{"formula": "α-cristobalite SiO2(101) with 4.9 single silanols per nm²", "case": "band of the Si-O stretch of OH bonded to Si (2 modes per cell) at the reacting site after the step O-HfCl3* + NH3 → O-HfCl2(NH2)* + HCl (earlier: HfCl4 binds at O-H and loses Cl as HCl), 1.6 nm² cell", "xc": "PBEsol", "remark": "such values missed their lab check in r2SCAN+rVV10; another conformer than in r2SCAN+rVV10; the product may have lower forms", "intensity-weighted ⟨ν̃_harm⟩ [cm⁻¹]": 962}
{"formula": "wurtzite aluminium nitride", "case": "hafnium–silicon complex (Hf_Al–Si_Al), charge 0, C1 symmetry, local vibrational mode: the only one, mostly of atoms other than the defect's Si, in a phonon gap", "xc": "RPBE at r2SCAN's lattice", "remark": "its lab check passed, but had no case like this", "ω_harm [cm⁻¹]": 592}
{"formula": "a-InGaZnO4 with 6.9 surface OH sites per nm²", "case": "band of the symmetric Si-O stretch of O bonded to Ga and Si (mixed with the Ga-O stretch of O bonded to Ga and Si; one mode per cell) at the reacting site after the step O-H* + O-Si(SiCl3)Cl2* → (O)2Si(SiCl3)Cl* + HCl (earlier: Si2Cl6 binds at O-H and loses Cl as HCl; SiCl3 = trichlorosilyl), simulation cell of 1.2 nm²", "xc": "PBEsol", "remark": "such values missed their lab check in r2SCAN+rVV10; one small patch, and a learned potential made the glass; another conformer than in r2SCAN+rVV10; the product may have lower forms", "harmonic vibrational wavenumber ν̃ [cm⁻¹]": 939}
{"formula": "adsorbate-free Ir(111)", "case": "band of the symmetric C-H stretch of CH3 bonded to Al and Ir (one mode per cell) at the reacting site before the step Cl* + AlMe2* → AlMe2Cl (earlier: AlMe2Cl monomer dissociates at its bond to Cl), simulation cell of 1.0 nm²", "xc": "PBEsol", "remark": "such values missed their lab check in r2SCAN+rVV10", "harmonic vibrational wavenumber ν̃ [cm⁻¹]": 2868}
{"formula": "wurtzite zinc monoxide", "sg": "#186", "case": "silver–silicon complex (Ag_Zn–Si_Zn), charge +1, C1 symmetry, local vibrational mode: the highest of 5, mainly a stretch of O-Si", "xc": "RPBE at r2SCAN's lattice", "remark": "its lab check passed, but had no case like this", "ω_harm [cm⁻¹]": 899}
{"formula": "4H-SiC", "sg": "P63mc", "case": "N on C's site next to P on Si's site, 4H polytype, charge 0, Cs symmetry, local vibrational mode: the 3rd highest of 3, mostly of atoms other than the defect's P and N, in a phonon gap", "xc": "PBEsol at r2SCAN's lattice", "remark": "its lab check passed, but had no case like this", "ω_harm [cm⁻¹]": 671}
{"formula": "wurtzite gallium mononitride", "case": "cadmium–sulfur complex (Cd_Ga–S_N), charge 0, Cs symmetry, local vibrational mode: the 2nd highest of 3, in a phonon gap", "xc": "HSE06 at r2SCAN's lattice", "remark": "its lab check passed, but had no case like this", "ω_harm [cm⁻¹]": 419}
{"formula": "bare buckled-dimer Ge(100)-p(2×2) surface", "case": "band of the rock of CH2 bonded to C and N (mixed with the rock of CH3 bonded to C; the lower in wavenumber of 2 such; 4 modes per cell) at the reacting site after the step Hf(NEtMe)4 → Hf(NEtMe)3* + NEtMe*, simulation cell of 1.3 nm²", "xc": "rev-vdW-DF2", "remark": "the product may have lower forms", "intensity-weighted ⟨ν̃_harm⟩ [cm⁻¹]": 768}
{"formula": "otherwise H-covered Si(110)", "case": "band of the Si-H stretch of SiH bonded to three Si (2 modes per cell) at the reacting site after the step SiHCl3(g) → SiHCl2* + Cl* (at two bonded surface atoms (bare Ge and bare Ge)), 1.3 nm² cell", "xc": "PBEsol", "remark": "the product may have lower forms", "intensity-weighted ⟨ν̃_harm⟩ [cm⁻¹]": 2113}
{"formula": "β-Ga2O3", "sg": "C2/m", "case": "Be on Ga's site next to C on O's site, charge +1, at a 4-fold site of Ga, 4-fold site of Ga and a 3-fold site of O, C1 symmetry, local vibrational mode: the 2nd highest of 3, shared by the defect's Be and C", "xc": "RPBE at r2SCAN's lattice", "remark": "its lab check passed, but had no case like this", "ω_harm [cm⁻¹]": 1083}
{"formula": "β-Si3N4(0001) surface terminated with 6.0 NH2 and 6.0 NH per nm²", "case": "band of the bend of NH bonded to two Si (the lower in wavenumber of 2 such; one mode per cell) at the reacting site before the step N-HfCl(NH2)2* + NH3 → N-Hf(NH2)3* + HCl (earlier: HfCl4 binds at N-H and loses Cl as HCl, then NH3 replaces the grafted group's Cl with NH2, releasing HCl (twice)), simulation cell of 1.5 nm²", "xc": "r2SCAN+rVV10", "remark": "such values missed their lab check in r2SCAN+rVV10; less sure, as it couples to atoms that were held", "harmonic vibrational wavenumber ν̃ [cm⁻¹]": 715, "ω_harm (D in place of H) [cm⁻¹]": 524}
{"formula": "hydroxylated m-HfO2(-111) with 2.3 terminal and 2.3 bridging OH groups per nm²", "case": "band of the symmetric Mo-O stretch of O bonded to Hf and Mo (one mode per cell) at the reacting site before the step O-H* + O-MoO2Cl* → (O)2MoO2* + HCl (earlier: MoO2Cl2 binds at O-H and loses Cl as HCl), simulation cell of 1.3 nm²", "xc": "PBEsol", "remark": "such values missed their lab check in r2SCAN+rVV10; other bonds also changed, which the equation doesn't show", "harmonic vibrational wavenumber ν̃ [cm⁻¹]": 863}